the reaction SiHCl3* → SiCl3* + H* on Si-terminated tetragonal WSi2(112) precovered with 14.5 Si per nm², 1.24 nm² cell by harmonic transition-state theory on rev-vdW-DF2 (remark: this method missed its lab check on clean surfaces' barriers; an adsorbed state may be short-lived; the search may have missed a lower arrangement of the layer) => log₁₀ of the forward rate constant k_f (s⁻¹) at 200 °C 7.6, log₁₀ of the forward rate constant k_f (s⁻¹) at 300 °C 8.4, log₁₀ of the forward rate constant k_f (s⁻¹) at 400 °C 8.9
the reaction SiH2I2* → SiH2I* + I* on Si-terminated PtSi(011) (axes b < a < c) precovered with 6.3 I per nm², 1.58 nm² cell by harmonic transition-state theory on optB88-vdW//rev-vdW-DF2 (remark: the same calculation in rev-vdW-DF2 missed its lab check on clean surfaces' barriers; the surface itself rearranges; the barrier may be too high, as the path starts above the reactants' lowest state; the layer rearranges into a higher form than its reference, and a lower one may exist) => log₁₀ of the forward rate constant k_f (s⁻¹) at 200 °C -6.2, log₁₀ of the forward rate constant k_f (s⁻¹) at 300 °C -3.0, log₁₀ of the forward rate constant k_f (s⁻¹) at 400 °C -0.8, log10 k_b (s⁻¹ per site, unit coverages) at 300 °C 6.3
elementary step Mo(CO)2(NO)* + * → Mo(CO)2* + NO* on Mo(110) by harmonic transition-state theory on optB88-vdW//rev-vdW-DF2 (remark: the same calculation in rev-vdW-DF2 missed its lab check on barriers; the barrier may be far too high, as the path may not begin at the reactant's lowest pose; no saddle, as the path falls straight to the products) => log₁₀ of the forward rate constant k_f (s⁻¹) at 200 °C 5.6, log₁₀ of the forward rate constant k_f (s⁻¹) at 300 °C 6.8, log₁₀ of the forward rate constant k_f (s⁻¹) at 400 °C 7.7, log10 k_b (s⁻¹ per site, unit coverages) at 300 °C 7.3
dissociation of adsorbed SiCl4 into adsorbed SiCl3 and Cl on the Co-covered, Si-terminated CoSi2(111) surface (5.4 Co nm⁻²), 1.12 nm² cell by harmonic transition-state theory on rev-vdW-DF2 (remark: this method missed its lab check on clean surfaces' barriers; the program warned about an electronic state; the saddle is mainly another motion than the bond's breaking; may be too fast, as any rise to the separated fragments isn't counted) => log₁₀ of the forward rate constant k_f (s⁻¹) at 200 °C 10.0, log₁₀ of the forward rate constant k_f (s⁻¹) at 300 °C 10.5, log₁₀ of the forward rate constant k_f (s⁻¹) at 400 °C 10.8, log10 of the probability of reaction per surface impingement from the gas at 300 °C 0.0
bond-breaking step Rh(CH2CHCH2)3* → Rh(CH2CHCH2)2(CH2CHCH)* + H* on oxygen-precovered rhodium (211), 7.9 O nm⁻², 1.78 nm² cell by harmonic transition-state theory on r2SCAN+rVV10//rev-vdW-DF2 (remark: the same calculation in rev-vdW-DF2 missed its lab check on clean surfaces' barriers; the slab's lower magnetic state isn't used; may be too fast, as any rise to the separated fragments isn't counted) => log₁₀ of the forward rate constant k_f (s⁻¹) at 200 °C 10.6, log₁₀ of the forward rate constant k_f (s⁻¹) at 300 °C 11.0, log₁₀ of the forward rate constant k_f (s⁻¹) at 400 °C 11.2, log10 of the probability of reaction per impinging gas molecule at 300 °C, provided the layer does not block it 0.0
nitrogen loss from adsorbed HfNI2 (HfNI2* → HfI2* + N*) on the Hf/N-terminated HfN(100) slab by harmonic transition-state theory on r2SCAN+rVV10//rev-vdW-DF2 (remark: the same calculation in rev-vdW-DF2 missed its lab check on barriers) => log₁₀ of the forward rate constant k_f (s⁻¹) at 200 °C -20.4, log₁₀ of the forward rate constant k_f (s⁻¹) at 300 °C -14.6, log₁₀ of the forward rate constant k_f (s⁻¹) at 400 °C -10.6, log10 k_b (s⁻¹ per site, unit coverages) at 300 °C 7.0
reaction Al(iPr-amd)(C2H5)* → Al(iPr-amd)* + C2H5* on Al/Cu-terminated η2-CuAl(001) (axes b < c < a), iPr-amd: N,N'-diisopropylacetamidinate by harmonic transition-state theory on RPBE//rev-vdW-DF2 => log₁₀ of the forward rate constant k_f (s⁻¹) at 200 °C 13.0, log₁₀ of the forward rate constant k_f (s⁻¹) at 300 °C 13.1, log₁₀ of the forward rate constant k_f (s⁻¹) at 400 °C 13.1, log10 k_b (s⁻¹ per site, unit coverages) at 300 °C 11.6
the reaction Si2Cl6* → SiCl2SiCl3* + Cl* on Si-terminated C54-TiSi2(111) precovered with 1.7 C6H6 per nm², 1.82 nm² cell by harmonic transition-state theory on rev-vdW-DF2 (remark: this method missed its lab check on clean surfaces' barriers; may be too fast, as any rise to the separated fragments isn't counted) => log₁₀ of the forward rate constant k_f (s⁻¹) at 200 °C 9.0, log₁₀ of the forward rate constant k_f (s⁻¹) at 300 °C 9.6, log₁₀ of the forward rate constant k_f (s⁻¹) at 400 °C 10.0, log10 of the probability of reaction per impinging gas molecule at 300 °C, provided the layer does not block it -1.6